With DFT-r2SCAN, we obtain for Ti6Si2CN2 (space group C2) a formation energy of -0.9 eV per atom.
Measurements on ZnP2 (phase not stated) find a formation enthalpy of -101.7 kJ/mol (298 K, relative to white phosphorus). With MACE-MPA-0 (machine-learned potential), we obtain for beta-ZnP2 (space group No. 14) a formation energy of -0.3 eV per atom.
With DFT-HSE06, we obtain for Zr2Co2Sn (space group Cmmm) (remark: doubtful: it includes the strain energy of another functional's geometry) a formation energy of -0.2 eV per atom.
With DFT (LDA), we obtain for B1 C1 Pd1 Y1 (space group No. 129) (remark: doubtful: it includes the strain energy of another functional's geometry) a formation energy of -0.6 eV per atom.
With TM, we obtain for Al2 Mg1 Zn2 (space group No. 139) (remark: doubtful: it includes the strain energy of another functional's geometry) a formation energy of 0.0 eV per atom.
With DFT-PBEsol, we obtain for Al1 Hf2 Ni2 Sb1 (space group No. 122) a formation energy of -0.7 eV per atom.
Calculations on Ag1 Ga4 In3 S8 (space group No. 83) with DFT-PBEsol yield a formation energy of -0.5 eV per atom.
Calculations on Co8Si (space group I4/mmm) with DFT-r2SCAN yield a formation energy of -0.1 eV per atom.
Calculations on Ag3 Na1 S4 Zr1 (space group No. 215) with DFT-HSE06 yield a formation energy of -0.9 eV per atom.
With DFT-HSE06, we obtain for Fe3 Ni2 Pd1 Pt1 (space group No. 2) (remark: doubtful: it includes the strain energy of another functional's geometry) a formation energy of -0.2 eV per atom.
Calculations on Ge2 Ru2 Sm1 (space group No. 139) with DFT-r2SCAN yield a formation energy of -0.7 eV per atom.
With DFT-r2SCAN, we obtain for WSi3O8 (space group Immm) a formation energy of -2.5 eV per atom.
With DFT-HSE06, we obtain for RbLiZnO2 (space group C2/m) a formation energy of -1.5 eV per atom.
With PET-OMAD-S (machine-learned potential), we obtain for RuRhZnSn (space group F-43m) a formation energy of -0.3 eV per atom.
With DFT-r2SCAN, we obtain for Nb1 O4 Y1 (space group No. 13) (remark: doubtful: it includes the strain energy of another functional's geometry) a formation energy of -3.5 eV per atom.
With DFT-PBEsol, we obtain for ordered In0.2Ga0.2Al0.6As0.6Sb0.4 (space group No. 21) a formation energy of -0.2 eV per atom.
Calculations on LaAuAs (space group P63/mmc) with N12 (remark: doubtful: it includes the strain energy of another functional's geometry) yield a formation energy of -0.9 eV per atom.
Calculations on Ge2 Se6 Te1 (space group No. 12) with r2SCAN+rVV10 yield a formation energy of -0.1 eV per atom.
With r2SCAN+rVV10, we obtain for Co4 Ge2 Hf3 Si2 (space group No. 71) (remark: doubtful: it includes the strain energy of another functional's geometry) a formation energy of -0.7 eV per atom.
Calculations on L12 AgCu3 (space group Pm-3m) with DFT-r2SCAN yield a formation energy of 0.1 eV per atom.
With DFT (LDA), we obtain for ordered Sc0.375Ga0.625N (space group No. 119) (remark: doubtful: it includes the strain energy of another functional's geometry) a formation energy of -1.3 eV per atom.
Calculations on Ag3 Cl5 (space group No. 12) with TM (remark: doubtful: it includes the strain energy of another functional's geometry) yield a formation energy of -0.4 eV per atom.
With DFT-PBEsol, we obtain for MgCd3HgO5 (space group Cm) a formation energy of -1.2 eV per atom.
Calculations on O1 Ti3 Zn2 (space group No. 213) with DFT (LDA) (remark: doubtful: it includes the strain energy of another functional's geometry) yield a formation energy of -1.2 eV per atom.
With PBEsol+D3(BJ), we obtain for Bi2 Sr3 (space group No. 167) (remark: doubtful: it includes the strain energy of another functional's geometry) a formation energy of -0.8 eV per atom.
With DFT-PBEsol, we obtain for La2 Nb2 O5 S2 (space group No. 139) a formation energy of -2.7 eV per atom.
Calculations on Cu1 Te2 Ti6 (space group No. 189) with DFT-PBEsol yield a formation energy of -0.4 eV per atom.
Calculations on InSbSe3 (space group Cmc21) with PET-MAD-S 1.6+D3(BJ) (machine-learned potential) yield a formation energy of -0.5 eV per atom.
With mBEEF, we obtain for Ag5 Au3 Ca2 In4 Mg2 (space group No. 8) (remark: doubtful: it includes the strain energy of another functional's geometry) a formation energy of -0.4 eV per atom.
With DFT-HSE06, we obtain for Mg8N4H3F (space group R-3m) a formation energy of -0.9 eV per atom.
Calculations on Mo2 Ta1 Ti1 (space group No. 99) with mBEEF (remark: doubtful: it includes the strain energy of another functional's geometry) yield a formation energy of -0.1 eV per atom.
With PET-OMAD-S (machine-learned potential), we obtain for Ba4 Ga6 Pb1 Pt4 Sn1 (space group No. 1) a formation energy of -0.7 eV per atom.